At the r²SCAN+U+rVV10 level, the (01-1) face of Cu2(SeO2)(SeO4)2 in P1, triclinic (remark: may be polar) shows a surface energy of 0.3 J/m².
According to r2SCAN meta-GGA, the (10-12) face of ordered TaGe1.5Si0.5 in P3112, trigonal has a surface energy of 1.6 J/m².
According to r2SCAN meta-GGA, the (130) surface of Al2SbAs in Pmn21 has a surface energy of 0.6 J/m².
At the r2SCAN meta-GGA level, the (10-12) face of Sr5V3O13 in P-6, hexagonal (remark: may be polar) shows a surface energy of 0.8 J/m².
According to r2SCAN meta-GGA, the (021) surface of Ba4BiAuGa6Se10S6 in Pm (remark: perhaps lowered by a distortion) has a surface energy of 0.3 J/m².
According to r2SCAN meta-GGA, the (0001) face of Sc3In(SH)4S4 in P3m1, trigonal (remark: may be polar) has a surface energy of 0.3 J/m².
At the r²SCAN+rVV10 level, the (101) surface of Mg2InGaI6 in P21/m shows a surface energy of 0.2 J/m².
At the r2SCAN meta-GGA level, the (10-10) face of SmPd2Pb in P63/mmc, hexagonal shows a surface energy of 1.1 J/m².
According to r2SCAN meta-GGA, the (10-11) surface of MgZrAs2 in P63mc has a surface energy of 0.9 J/m².
At the r2SCAN meta-GGA level, the (10-1) face of SrPt3O6 in C2/m, monoclinic shows a surface energy of 0.3 J/m².
At the r2SCAN meta-GGA level, the (101) face of Pd6SiSb in Pmc21, orthorhombic shows a surface energy of 1.2 J/m².
At the r2SCAN meta-GGA level, the (11-23) face of Nb5WOs2 in R-3m, rhombohedral shows a surface energy of 3.1 J/m².
According to r²SCAN+D4, the (0001) face of TaNb8C3P5SBr in P3m1, trigonal has a surface energy of 0.3 J/m².
According to r2SCAN meta-GGA, the (13-44) surface of Mg9Zn3GeSe13 in R3 has a surface energy of 0.4 J/m².
According to r2SCAN meta-GGA, the (001) face of Zr2Ge2As in Amm2, orthorhombic has a surface energy of 0.7 J/m².
At the r2SCAN meta-GGA level, the (021) face of In3TaO7 in C2221, orthorhombic (remark: perhaps lowered by a distortion) shows a surface energy of 0.9 J/m².
At the r2SCAN meta-GGA level, the (11-22) face of Ca3PbO in P63/mmc, hexagonal shows a surface energy of 1.0 J/m².
According to r2SCAN meta-GGA, the (0001) face of WMo2C2O2 in R-3m, rhombohedral has a surface energy of 0.0 J/m².
According to r²SCAN+rVV10, the (110) face of PtTcP8F24 in P-43m, cubic (remark: perhaps lowered by a distortion) has a surface energy of 0.1 J/m².
According to r2SCAN meta-GGA, the (10-10) face of Nb2SiC in P63/mmc, hexagonal has a surface energy of 2.0 J/m².
According to r2SCAN meta-GGA, the (010) face of LiZn6Mo16TcO56 in P1, triclinic has a surface energy of 0.2 J/m².
At the r2SCAN meta-GGA level, the (001) face of LiIr3Ge2 in Pnma, orthorhombic shows a surface energy of 1.5 J/m².
At the r2SCAN meta-GGA level, the (211) face of MgZrNi4 in F-43m, cubic (without spin polarization) shows a surface energy of 2.2 J/m².
According to r2SCAN meta-GGA, the (001) face of Ag2Nb3Se6 in Pbcn, orthorhombic has a surface energy of 0.5 J/m².
At the r2SCAN meta-GGA level, the (001) face of ScInAl2O6 in Pmc21, orthorhombic shows a surface energy of 1.8 J/m².
At the r2SCAN meta-GGA level, the (123) face of BaCrO4 (barium chromate(VI)) in I41/a, tetragonal (without spin polarization) shows a surface energy of 0.4 J/m².
At the r²SCAN+rVV10 level, the (120) surface of NaNO3 in P21/m (remark: perhaps lowered by a distortion) shows a surface energy of 0.3 J/m².
At the r2SCAN meta-GGA level, the (01-12) face of Sr2Ir5Ga2 in R-3m, rhombohedral shows a surface energy of 1.6 J/m².
At the r2SCAN meta-GGA level, the (13-41) face of Na9Ag3BiNb3O16 in R3m, rhombohedral (remark: may be polar) shows a surface energy of 0.7 J/m².
According to r²SCAN+rVV10, the (10-2) face of MoS3 (molybdenum(VI) sulfide) in P21/m, monoclinic has a surface energy of 0.2 J/m².
According to r²SCAN+U+rVV10, the (100) face of ordered Na0.4Li0.6FeO2 in Pmmn, orthorhombic has a surface energy of 0.7 J/m².
At the r²SCAN+rVV10 level, the (001) face of TiTaV2O9I in P4/n, tetragonal shows a surface energy of 0.2 J/m².